Simulation summary

Mn4Ag3AuCu4Al4 (space group P-43m) by PBEsol+DMFT => largest long-lived d-shell local moment in the paramagnetic state 3.487 Bohr magnetons, largest equal-time local magnetic moment of any d shell 3.626 Bohr magnetons
Al$_{3}$In$_{5}$Pt$_{6}$Si (space group R3, rhombohedral) by hybrid DFT (HSE06) => theoretical band-gap energy 0.00 eV
AsFeP (space group P2/m, monoclinic) by DFT (r2SCAN) => mean atomic volume 13.8 Å³/atom
ordered LiTa$_{0.5}$Nb$_{0.5}$O$_{3}$ (space group Pmm2, orthorhombic), fluorine-for-oxygen substitution ($\mathrm{F_{O}}$) (next to 1 Nb), 1-in-18 replacement by hybrid DFT (HSE06) (remark: doubtful: a missing or small moment may come from starting with too little spin, or none) => theoretical width of the largest electronic gap close to E$_{F}$ 3.219 eV, theoretical E$_{gap}$ (HOMO-LUMO) 0.000 eV, total magnetic moment per cell 0.000 Bohr magnetons, highest spin magnetic moment among all atomic sites 0.000 Bohr magnetons
Pd$_{9}$PtZn$_{2}$ (space group P4/mmm, tetragonal), silver-for-palladium substitution ($\mathrm{Ag_{Pd}}$) (site 1 of 4), 1-in-36 replacement by r2SCAN+SOC => density of states within about 0.4 eV of the Fermi energy 0.970 states/eV per atom
GaHSiSr (space group P3m1, trigonal), aluminum-for-gallium substitution ($\mathrm{Al_{Ga}}$), 1-in-9 replacement by DFT (r2SCAN) (remark: doubtful) => mean distance between the dopant and the closest atom 1.731 Å
L12 Cu$_{3}$Pd(311) slab (space group Pm-3m, cubic), 5.5 Å thin film by r2SCAN+SOC (remark: doubtful) => density of states within about 0.2 eV of the Fermi energy 0.306 states/eV per atom
Ca$_{5}$Ga$_{2}$Mg (space group Fmmm, orthorhombic) by TM => density of states within about 0.4 eV of the Fermi energy 0.885 states/eV per atom
ordered ZrTe$_{0.5}$Se$_{0.5}$ (space group Amm2, orthorhombic) by hybrid DFT (HSE06) => formation energy from the elements -1.20 eV per atom
N$_{3}$ScW(010) slab (space group P2$_{1}$/m, monoclinic), 6.9 Å thin film by hybrid DFT (HSE06) => theoretical smallest valence-to-conduction band gap at the same k-point 2.438 eV
rock-salt scandium monoselenide (space group Fm-3m, cubic), rhodium-for-scandium substitution ($\mathrm{Rh_{Sc}}$), 1-in-16 replacement by DFT (r2SCAN) (remark: doubtful) => ΔE$_{sub}$ 1.28 eV
Cs2Ca2AsSb (space group P4mm) by PET-OMat-S (machine-learned potential) => VRH shear modulus G 9.53 GPa, E$_{Hill}$ 24.06 GPa, elastic stiffness coefficient c$_{11}$ 36.47 GPa, elastic stiffness coefficient c$_{12}$ 6.18 GPa, elastic stiffness coefficient c$_{13}$ 10.54 GPa, elastic stiffness coefficient c$_{33}$ 25.23 GPa
AgBaSbSe$_{3}$(010) slab (space group P2$_{1}$/m, monoclinic), 6.3 Å thin film by HLE17 => electron affinity (EA) 4.57 eV
Cl$_{2}$H$_{4}$MnOS (space group C2, monoclinic) by DFT (LDA) => highest spin magnetic moment among all atomic sites 4.779 Bohr magnetons
ordered CuIn$_{0.5}$Al$_{0.5}$S$_{0.5}$Se$_{1.5}$ (space group P1, triclinic), neutral copper-on-aluminum antisite ($\mathrm{Cu_{Al}}$), 40-atom simulation cell, with respect to the elemental phases by PET-OMat-S (machine-learned potential) => ΔE$_{f}$ 1.85 eV
C$_{4}$Hf$_{5}$N(001) slab (space group I4/m, tetragonal), 6.9 Å thin film by r2SCAN+SOC (remark: doubtful: it includes the strain energy of another functional's geometry) => surface formation energy 1.87 J m-2